{"formula": "Ba2RhAuN", "sg": "P4/mmm", "xc": "r2SCAN+rVV10", "number of 2p electrons per nitrogen atom in filled states": 4.2, "DOS-weighted average of E − E_F over occupied N 2p states [eV]": -4.00}
{"formula": "Al4 Au4 Y3", "sg": "Immm, no. 71", "xc": "r2SCAN", "number of 4d electrons per yttrium atom in filled states": 2.1, "DOS-weighted average of E − E_F over occupied Y 4d states [eV]": -2.37, "number of 5d electrons per gold atom in filled states": 9.6, "DOS-weighted average of E − E_F over occupied Au 5d states [eV]": -5.30, "number of 3p electrons per aluminum atom in filled states": 2.5, "DOS-weighted average of E − E_F over occupied Al 3p states [eV]": -2.81}
{"formula": "MgCrSiO5", "sg": "C2/c", "xc": "r2SCAN+U", "number of 3d electrons per chromium atom in filled states": 3.9, "occupied Cr 3d band center relative to the valence band maximum [eV]": -3.11, "number of 3p electrons per silicon atom in filled states": 0.9, "occupied Si 3p band center relative to the valence band maximum [eV]": -4.86, "number of 2p electrons per oxygen atom in filled states": 5.1, "occupied O 2p band center relative to the valence band maximum [eV]": -3.27}
{"formula": "Ta1 Zn6 Zr2", "sg": "P6/mmm, no. 191", "xc": "r2SCAN", "number of 4d electrons per zirconium atom in filled states": 3.6, "DOS-weighted average of E − E_F over occupied Zr 4d states [eV]": -1.79, "number of 5d electrons per tantalum atom in filled states": 4.6, "DOS-weighted average of E − E_F over occupied Ta 5d states [eV]": -1.89, "number of 3d electrons per zinc atom in filled states": 9.9, "DOS-weighted average of E − E_F over occupied Zn 3d states [eV]": -7.28}
{"formula": "K3 Ni1 O8 Pd3", "sg": "C2/m, no. 12", "xc": "r2SCAN+U", "number of 3p electrons per potassium atom in filled states": 5.9, "occupied K 3p band center relative to the valence band maximum [eV]": -13.64, "number of 3d electrons per nickel atom in filled states": 8.2, "occupied Ni 3d band center relative to the valence band maximum [eV]": -2.99, "number of 4d electrons per palladium atom in filled states": 8.0, "occupied Pd 4d band center relative to the valence band maximum [eV]": -3.91}
{"formula": "Ba2MnNbO6", "sg": "I4/mmm", "xc": "r2SCAN+U", "number of 2p electrons per oxygen atom in filled states": 5.1, "occupied O 2p band center relative to the valence band maximum [eV]": -2.85}
{"formula": "Pd2PtIn", "sg": "Pmmn", "xc": "r2SCAN", "number of 4d electrons per palladium atom in filled states": 9.3, "DOS-weighted average of E − E_F over occupied Pd 4d states [eV]": -2.70, "number of 5d electrons per platinum atom in filled states": 9.1, "DOS-weighted average of E − E_F over occupied Pt 5d states [eV]": -2.70, "number of 5s electrons per indium atom in filled states": 1.1, "DOS-weighted average of E − E_F over occupied In 5s states [eV]": -6.40}
{"formula": "Ce3Tl5", "sg": "Cmcm", "xc": "r2SCAN", "number of 5d electrons per cerium atom in filled states": 2.1, "DOS-weighted average of E − E_F over occupied Ce 5d states [eV]": -1.84, "number of 4f electrons per cerium atom in filled states": 1.2, "DOS-weighted average of E − E_F over occupied Ce 4f states [eV]": -0.47, "number of 6s electrons per thallium atom in filled states": 1.3, "DOS-weighted average of E − E_F over occupied Tl 6s states [eV]": -6.38}
{"formula": "Ba5Si2N6", "sg": "C2/c", "xc": "r2SCAN", "number of 5p electrons per barium atom in filled states": 5.9, "occupied Ba 5p band center relative to the valence band maximum [eV]": -12.44, "number of 3p electrons per silicon atom in filled states": 1.2, "occupied Si 3p band center relative to the valence band maximum [eV]": -3.56, "number of 2p electrons per nitrogen atom in filled states": 4.6, "occupied N 2p band center relative to the valence band maximum [eV]": -1.78}
{"formula": "F1 Hg1 In1", "sg": "P4/nmm, no. 129", "xc": "r2SCAN", "number of 5d electrons per mercury atom in filled states": 10, "DOS-weighted average of E − E_F over occupied Hg 5d states [eV]": -7.03, "number of 5s electrons per indium atom in filled states": 1.6, "DOS-weighted average of E − E_F over occupied In 5s states [eV]": -3.71, "number of 5p electrons per indium atom in filled states": 1.1, "DOS-weighted average of E − E_F over occupied In 5p states [eV]": -4.75}
{"formula": "monoclinic Nb6C5", "sg": "C2/m", "xc": "r2SCAN", "number of 4d electrons per niobium atom in filled states": 4.0, "number of 2p electrons per carbon atom in filled states": 3.2, "DOS-weighted average of E − E_F over occupied C 2p states [eV]": -4.74}
{"formula": "As2 Cl3 La4", "sg": "P3̄m1, no. 164", "xc": "r2SCAN+rVV10", "number of 5d electrons per lanthanum atom in filled states": 2.0, "DOS-weighted average of E − E_F over occupied La 5d states [eV]": -3.05, "number of 4f electrons per lanthanum atom in filled states": 0.2, "DOS-weighted average of E − E_F over occupied La 4f states [eV]": -2.37, "number of 4s electrons per arsenic atom in filled states": 1.4, "DOS-weighted average of E − E_F over occupied As 4s states [eV]": -10.75}